Calculated properties

crystal  space group  system  method  remark  result  measured
Fr$_{3}$RbCuAg$_{3}$  No. 69  -  DFT (PBEsol)  -  B$_{0}$ 10 GPa  -
Mn$_{5}$FeGe$_{3}$  No. 193  $\mathrm{Co_{Mn}}$ (11-fold site), substituted fraction x = 1/20  DFT (PBEsol)  -  cell parameter a 7.112 angstrom; unit-cell parameter c 4.949 angstrom; average nearest-neighbor distance at the 11-coordinate dopant site 2.540 angstrom; relative change in mean atomic volume -0.598 %  -
K$_{2}$TeI$_{2}$Br$_{2}$  No. 69  -  PET-MAD-S 1.6 (machine-learned potential)  -  Voigt–Reuss–Hill shear modulus 5.20 GPa; E$_{VRH}$ 13.51 GPa; max. Γ phonon freq. (computed cell) 157.8 1/cm; mixing energy relative to K$_{2}$TeI$_{4}$ and K$_{2}$TeBr$_{4}$ in the I4/mmm structure -4.381 meV per atom; Voigt-Reuss-Hill Poisson ratio ν$_{VRH}$ 0.299; v$_{L}$ (polycrystal) 2.206 km s⁻¹  -
Cu$_{3}$SbTe$_{4}$  No. 121  neutral $\mathrm{V_{Cu}}$ (site 1 of 2), supercell size: 40 atoms  hybrid DFT (HSE06)  -  average DOS within approximately ±0.4 eV of the Fermi level 0.212 states/eV per atom  -
Cu2CoCrO4  C2/m  V substituting for Cr, 1 in 4  r2SCAN+rVV10  -  net spin magnetization integrated over the cell 3 Bohr magnetons; largest atomic spin magnetic moment 2.508 Bohr magnetons  -
RbBrF2  R-3m  (11-20) surface, 4.6 Å film  DFT (PBEsol)  -  calculated smallest direct gap 3.402 eV  -
Cs$_{2}$TcBr$_{4}$I$_{2}$  No. 139  (100) surface, 7.8 Å slab  DFT (PBEsol)  -  vacuum work function 5.3 eV  -
ordered Cd$_{0.5}$Zn$_{0.5}$S$_{0.875}$Se$_{0.125}$  No. 156  $\mathrm{Cu_{Zn}}$ (site 3 of 4), substituted fraction x = 1/12  DFT (r2SCAN)  doubtful: the moment doesn't fit the electron count, so bands are partly filled on this k-mesh  net spin magnetization integrated over the cell 0.770 Bohr magnetons; largest atomic spin magnetic moment 0.359 Bohr magnetons  -
BaLa2Co  R3m  (11-20) surface, 4.1 Å film  vdW-DF-cx  -  vacuum work function 1.5 eV  -
MAX-phase V$_{2}$GaC  -  $\mathrm{S_{C}}$, substituted fraction x = 1/8  r2SCAN+SOC  -  average DOS within approximately ±0.4 eV of the Fermi level 0.601 states/eV per atom  -
ordered Mg$_{0.4}$Zn$_{0.6}$S$_{0.8}$Se$_{0.2}$  No. 8  neutral $\mathrm{V_{Zn}}$ (next to 3 S and 1 Se), 30-atom simulation cell, with respect to the elemental phases  DFT (PBEsol)  -  formation enthalpy 4.0 eV  -
CuIrS2  C2/m  (100) surface, 5.8 Å film  HLE16  doubtful: the cells may differ in a second way, such as a distortion that only some of them made, so their differences needn't come from the stated change  ionization potential (IP) 4.8 eV  -
TaRu$_{5}$Si$_{4}$  -  (101)-oriented film, roughly 9 angstroms thick, using the ordered phase's crystallographic axes, outermost ruthenium atoms replaced by molybdenum  hybrid DFT (HSE06)  -  average DOS within approximately ±0.2 eV of the Fermi level 0.329 states/eV per atom  -
ordered CuIn$_{0.5}$Al$_{0.5}$Te$_{2}$  No. 82  $\mathrm{Ge_{In}}$, substituted fraction x = 1/5  DSH  -  largest atomic spin magnetic moment 0.133 Bohr magnetons  -
Ta$_{2}$Al  No. 141  (001) surface, 12.9 Å slab  EAM (force field)  -  surface energy γ 1.1 J/m²  -
ordered Al$_{0.125}$Ga$_{0.875}$B$_{2}$  No. 191  -  hybrid DFT (HSE06)  -  calculated energy band gap 0.0 eV  -
NiAg$_{2}$Cu$_{4}$  No. 160  (11$\bar{2}$0) surface, 4.0 Å slab  MACE-MPA-0 (machine-learned potential)  -  surface energy γ 1.2 J/m²  -
RhAsS  P213  (001) surface, 5.8 Å film  DFT (r2SCAN)  -  surface energy γ 1.1 J/m²  -
Cs$_{2}$PdS$_{2}$  No. 71  (010) surface, 14.7 Å slab  hybrid DFT (HSE06)  -  surface energy γ 0.4 J/m²  -
Pb$_{2}$CdS$_{2}$Se  No. 1  (010) surface, 4.2 Å slab  HISS  doubtful: it includes the strain energy of another functional's geometry  surface energy γ 0.2 J/m²  -
Hf$_{4}$ZnN$_{2}$S  No. 187  neutral $\mathrm{V_{S}}$, 32-atom simulation cell, with respect to the elemental phases  r2SCAN+D3(BJ)-ATM  -  formation enthalpy 4.1 eV  -
SrZnGa2Sn  Imm2  (100) surface, 4.5 Å film  DFT (PBEsol)  -  vacuum work function 3.9 eV  -
BaGaSnSb$_{3}$  No. 11  -  optB86b-vdW  -  average DOS within approximately ±0.4 eV of the Fermi level 0.241 states/eV per atom  -
ordered WSe$_{0.5}$Te$_{1.5}$  -  neutral $\mathrm{V_{W}}$ (next to 2 Se, 4 Te and 2 W) in a sheet, 36-atom simulation cell, with respect to the elemental phases  DFT-LDA  doubtful: it includes the strain energy of another functional's geometry  formation enthalpy 2.1 eV  -
ScZrSnC  No. 187  neutral $\mathrm{Sn_{i}}$, supercell size: 32 atoms  DFT (r2SCAN)  -  maximum host-atom displacement Δr$_{max}$ 0.955 angstrom  -
PdNi2InSb  P3m1  -  HSE12s  -  calculated energy band gap 0.0 eV  -
Zr$_{6}$FeSb$_{2}$  No. 157  $\mathrm{Ta_{Zr}}$ (14-fold site), substituted fraction x = 1/18  DFT (PBEsol)  -  substitution energy E$_{sub}$ 0.4 eV  -
MoReS$_{3}$Te  No. 6  $\mathrm{Bi_{Mo}}$ (3-fold site), substituted fraction x = 1/4  r2SCAN+rVV10  -  average DOS within approximately ±0.4 eV of the Fermi level 0.374 states/eV per atom  -
MnFePd2Ni4  P4/mmm  Cu substituting for Pd (next to 4 Fe and 8 Ni), under +0.5% of biaxial strain in the (001) plane, 12.5% Cu  DFT (PBEsol)  -  cell parameter a 3.660 angstrom; unit-cell parameter c 7.093 angstrom; average nearest-neighbor distance at the 12-coordinate dopant site 2.514 angstrom; relative change in mean atomic volume -0.915 %  -
BaRh6Si4  P-6m2  Ge substituting for Si (9-fold site), 1 in 12  DFT (PBEsol)  -  substitution energy E$_{sub}$ 1.0 eV  -
Hf$_{2}$NbMo$_{3}$  No. 166  -  DFT (r2SCAN)  -  average DOS within approximately ±0.4 eV of the Fermi level 0.675 states/eV per atom  -
wurtzite BeSe  P63mc  -  DFT (r2SCAN)  -  cell parameter a 3.643 angstrom; unit-cell parameter c 6.011 angstrom; crystal density 4.229 g/cc; mean distance to the closest neighbouring atom 2.236 angstrom; mean separation ⟨d⟩ between selenium and its 4 closest neighbors 2.239 angstrom  BeSe (sphalerite, F-43m): density = 4.315 g/cm³